* AuPtF$_6$ in No. 12: r2SCAN (remark: the magnetic order is undecided) maximum local magnetic moment 0.61 μB, magnetization 0.00 T, energy gain of the FM state over the most stable alternative spin configuration -0.4 meV per magnetic atom
* ZnNi$_2$Co$_3$ in No. 12: r²SCAN+rVV10 maximum local magnetic moment 1.94 μB, magnetization 1.12 T, magnitude of the spin polarization at the Fermi level 61 %, energy gain of the FM state over the most stable alternative spin configuration 61 meV per magnetic atom